formula	symmetry	system	method	remark	result	expt.
2H-niobium diselenide	P6<sub>3</sub>/mmc	point defect Sb<sub>Nb</sub>, 1 out of 8	rVV10	-	lattice constant a 3.569 angstrom; c-axis lattice parameter 12.91 angstrom; mean dopant-site bond length (CN = 6) 2.814 angstrom; ΔV/V (per-atom volumes) 3.043 %	-
BaSi<sub>2</sub> (barium disilicide)	P4<sub>3</sub>32	-	GGA-PBEsol	-	lattice constant a 6.659 angstrom	a = 6.715 Å (SrSi2 type)
strontium iron iridium silicide Sr<sub>4</sub>Fe<sub>3</sub>IrSi<sub>4</sub>	P-4m2	-	r²SCAN	-	lattice constant a 4.068 angstrom; c-axis lattice parameter 17.49 angstrom	-
CaLa2Zn	Immm	-	r²SCAN	-	lattice constant a 3.693 angstrom; b lattice parameter 5.453 angstrom; c-axis lattice parameter 12.52 angstrom; ρ 5.048 g cm⁻³; average nearest-neighbour interatomic distance 3.201 angstrom; minimum nearest-neighbour distance 3.170 angstrom	-
FeCoMn4	P21/m	-	GGA-PBEsol	doubtful	lattice constant a 4.247 angstrom; b lattice parameter 4.923 angstrom; c-axis lattice parameter 6.006 angstrom; ρ 8.848 g cm⁻³; average nearest-neighbour interatomic distance 2.428 angstrom; interaxial angle β in the conventional cell 90.58 degrees	-
La2FeGe4	Amm2	-	GGA-PBEsol	-	lattice constant a 4.237 angstrom; b lattice parameter 4.326 angstrom; c-axis lattice parameter 16.21 angstrom; ρ 6.974 g cm⁻³; average nearest-neighbour interatomic distance 2.613 angstrom; minimum nearest-neighbour distance 2.304 angstrom	-
titanium silicide Ti<sub>2</sub>Si<sub>3</sub>	Fmmm	point defect As<sub>Si</sub> (site 1 of 2), 1 out of 18	r²SCAN	-	lattice constant a 6.943 angstrom; b lattice parameter 7.028 angstrom; c-axis lattice parameter 12.09 angstrom; mean dopant-site bond length (CN = 10) 2.723 angstrom; ΔV/V (per-atom volumes) 0.768 %	-
SrAl<sub>4</sub>O<sub>7</sub> (strontium dialuminate)	C2/c	point defect Te<sub>Al</sub> (site 1 of 2), 1 out of 8	HSE	-	lattice constant a 13.46 angstrom; b lattice parameter 9.273 angstrom; c-axis lattice parameter 5.597 angstrom; mean dopant-site bond length (CN = 4) 2.175 angstrom; ΔV/V (per-atom volumes) 4.689 %	-
beta-magnesium molybdate	-	point defect Ge<sub>O</sub> (site 2 of 5), 1 out of 32	HSE	-	lattice constant a 10.31 angstrom; b lattice parameter 9.232 angstrom; c-axis lattice parameter 7.278 angstrom; mean distance between the dopant and the closest atom 1.926 angstrom; ΔV/V (per-atom volumes) 2.201 %	-
lithium barium arsenide Li<sub>4</sub>BaAs<sub>2</sub>	R-3m	-	HSE	-	lattice constant a 4.460 angstrom; c-axis lattice parameter 24.99 angstrom; ρ 3.644 g cm⁻³; average nearest-neighbour interatomic distance 2.716 angstrom; minimum nearest-neighbour distance 2.590 angstrom	-
Ni2AuCuSn4	P-3m1	Cd substituting for Sn (next to 3 Cu and 3 Ni), 1 in 16	r²SCAN	-	lattice constant a 4.079 angstrom; c-axis lattice parameter 10.34 angstrom; mean dopant-site bond length (CN = 6) 2.711 angstrom; ΔV/V (per-atom volumes) -0.036 %	-
HfCuAl5	P4/mmm	-	r²SCAN	-	lattice constant a 4.122 angstrom; c-axis lattice parameter 6.760 angstrom	-